DFT results

MnAl2TiO6 (R3)
functional: r2SCAN
remark: not the ground state
formation energy: -3.0 eV/atom

In4Hf2PbO12 (P1)
functional: SCAN
remark: doubtful: it includes the strain energy of another functional's geometry
formation energy: -2.3 eV/atom

Bi2Cu2In3 (C2/m)
functional: PET-MAD-S 1.6 (machine-learned potential)
formation energy: 0.1 eV/atom

BaO8P2Pb2 (R3m)
functional: HSE06
formation energy: -2.3 eV/atom

GaSiTa6 (P-6m2)
functional: HSE06
remark: doubtful: it includes the strain energy of another functional's geometry
formation energy: -0.1 eV/atom

CI2Sc2 (P-3m1)
functional: RPA@r²SCAN
formation energy: -1.2 eV/atom

Al6OS2Se6 (Imm2)
functional: SCAN
remark: doubtful: it includes the strain energy of another functional's geometry
formation energy: -1.3 eV/atom

AgHgNi2Sc4 (R-3m)
functional: BEEF-vdW
formation energy: -0.3 eV/atom

BaPtSr (P4/nmm)
functional: BLYP
formation energy: -0.8 eV/atom

BeHg6Te7 (R3)
functional: r2SCAN
formation energy: -0.2 eV/atom

CrMn2S6 (C2/m)
functional: mBEEF
remark: doubtful: it includes the strain energy of another functional's geometry
formation energy: -0.6 eV/atom

C2Ta4TlZn (P-6m2)
functional: r2SCAN
formation energy: -0.4 eV/atom